At the MS-B86bl level, SrPdP [#194] shows a N(E) within ~0.2 eV of E_F of 0.493 states/eV per atom. According to r2SCAN, Zr2AuAg [#65] has a N(E) within ~0.2 eV of E_F of 1.009 states/eV per atom, an average v_F of 5.098 10⁵ m/s, a direction-averaged Drude plasma frequency of 6.603 eV and a ρ × λ (directional average) of 6.702 10⁻¹⁶ Ω m². According to PBEsol, Ag2AsS3 [#44] (-4.5% biaxial strain parallel to (100)) (remark: doubtful: the average over energy may be far from the value at the Fermi level itself, and can even change the other way) has a N(E) within ~0.2 eV of E_F of 0.651 states/eV per atom. According to LDA, YScAu2Ga2 [P-3m1] has a N(E) within ~0.2 eV of E_F of 0.440 states/eV per atom. At the r2SCAN level, AlLa [#221] shows a N(E) within ~0.2 eV of E_F of 0.302 states/eV per atom, an average v_F of 5.327 10⁵ m/s, a direction-averaged Drude plasma frequency of 3.134 eV and a ρ × λ (directional average) of 35.56 10⁻¹⁶ Ω m². According to LDA (VWN), V3Al [#223] has a N(E) within ~0.2 eV of E_F of 1.955 states/eV per atom and a largest on-site spin moment of 0.000 μB. Experimentally, FePd3 (Cu3Au type, Pm-3m) at ambient pressure has an ordered moment of 2.73 μB (for Fe, 300 K, neutron diffraction and magnetization). At the r2SCAN level, L12 FePd3 [#221] (at a pressure of 5 GPa) shows a N(E) within ~0.2 eV of E_F of 0.560 states/eV per atom, an average v_F of 4.099 10⁵ m/s, a degree of spin polarisation around E_F of -44.55 % and a largest on-site spin moment of 3.554 μB. According to PBEsol, AgCuCl6 [#149] has a N(E) within ~0.2 eV of E_F of 0.935 states/eV per atom, a Hill-averaged shear modulus G_H of 11.72 GPa, an E_VRH of 32.10 GPa, a c11 of 51.43 GPa, a c12 of 31.86 GPa and a c13 of 34.78 GPa. According to HSE06, CdWN2 [P63mc] has a N(E) within ~0.2 eV of E_F of 0.113 states/eV per atom. At the BEEF-vdW level, Ti6AlSn [#123] shows a N(E) within ~0.2 eV of E_F of 1.167 states/eV per atom. At the HSE06 level, rhodium [#194] (+1% biaxial strain parallel to (0001)) shows a N(E) within ~0.2 eV of E_F of 1.120 states/eV per atom and an average v_F of 4.636 10⁵ m/s. At the WC level, AgB [R-3m] shows a N(E) within ~0.2 eV of E_F of 0.269 states/eV per atom.